Tb2PrNa3Te6 (#12)
functional: r2SCAN+rVV10
electron density of states mass: 1.2 m_e
effective density of conduction states at 300 K: 3.3e+19 per cm³
distance to the next conduction band: 0.27 eV
hole mass: 0.56 m_e
hole density of states mass: 1.0 m_e
effective density of valence states at 300 K: 2.6e+19 per cm³

TcCuKCl6 (#163)
functional: r2SCAN+rVV10
electron density of states mass: 8.1 m_e
effective density of conduction states at 300 K: 5.8e+20 per cm³
distance to the next conduction band of its spin: 0.00 eV
hole mass: 32 m_e
hole density of states mass: 14 m_e
effective density of valence states at 300 K: 1.4e+21 per cm³

RbGeI2Br (#8)
functional: r2SCAN+rVV10
electron density of states mass: 0.31 m_e
effective density of conduction states at 300 K: 4.3e+18 per cm³
distance to the next conduction band: 0.09 eV
hole mass: 0.098 m_e
hole density of states mass: 0.098 m_e
effective density of valence states at 300 K: 7.7e+17 per cm³

Li3NaCs2As2 (#6)
functional: r2SCAN+rVV10
electron density of states mass: 0.24 m_e
effective density of conduction states at 300 K: 2.9e+18 per cm³
distance to the next conduction band: 0.56 eV
hole mass: 0.73 m_e
hole density of states mass: 1.9 m_e
effective density of valence states at 300 K: 6.6e+19 per cm³

In2Mg2CsCl7 (#155)
functional: r2SCAN+rVV10
electron density of states mass: 3.2 m_e
effective density of conduction states at 300 K: 1.5e+20 per cm³
distance to the next conduction band: 0.65 eV
hole mass: 2.4 m_e
hole density of states mass: 2.1 m_e
effective density of valence states at 300 K: 7.9e+19 per cm³

PdFrF3 (#221)
functional: r²SCAN
electron density of states mass: 4.4 m_e
effective density of conduction states at 300 K: 2.3e+20 per cm³
distance to the next conduction band of its spin: 0.59 eV
hole mass: 1.1 m_e
hole density of states mass: 10 m_e
effective density of valence states at 300 K: 8.2e+20 per cm³

ErLi2SbS4 (#10)
functional: r²SCAN
electron density of states mass: 1.3 m_e
effective density of conduction states at 300 K: 3.9e+19 per cm³
distance to the next conduction band: 0.18 eV
hole mass: 0.39 m_e
hole density of states mass: 0.50 m_e
effective density of valence states at 300 K: 8.9e+18 per cm³

ZnFe2P2O8 (#15)
functional: r2SCAN+U
electron density of states mass: 0.71 m_e
effective density of conduction states at 300 K: 1.5e+19 per cm³
distance to the next conduction band of its spin: 0.17 eV
hole density of states mass: 23 m_e
effective density of valence states at 300 K: 2.8e+21 per cm³
distance to the next valence band of its spin: 0.00 eV

K2PaNbO6 (P4mm)
functional: r²SCAN
electron density of states mass: 5.1 m_e
effective density of conduction states at 300 K: 2.9e+20 per cm³
distance to the next conduction band: 0.07 eV
hole mass: 2.7 m_e
hole density of states mass: 5.4 m_e
effective density of valence states at 300 K: 3.2e+20 per cm³

HoSm2K3Te6 (#12)
functional: r2SCAN+rVV10
electron density of states mass: 1.3 m_e
effective density of conduction states at 300 K: 3.9e+19 per cm³
distance to the next conduction band: 0.23 eV
hole mass: 0.52 m_e
hole density of states mass: 0.99 m_e
effective density of valence states at 300 K: 2.5e+19 per cm³

Ti3Bi3YO12 (#7)
functional: r²SCAN
electron density of states mass: 1.7 m_e
effective density of conduction states at 300 K: 5.4e+19 per cm³
distance to the next conduction band: 0.40 eV
hole mass: 2.7 m_e
hole density of states mass: 3.3 m_e
effective density of valence states at 300 K: 1.5e+20 per cm³

CsSrAlSe3 (Cmcm)
functional: r2SCAN+rVV10
electron density of states mass: 0.43 m_e
effective density of conduction states at 300 K: 7.2e+18 per cm³
distance to the next conduction band: 0.29 eV
hole mass: 1.1 m_e
hole density of states mass: 2.4 m_e
effective density of valence states at 300 K: 9.4e+19 per cm³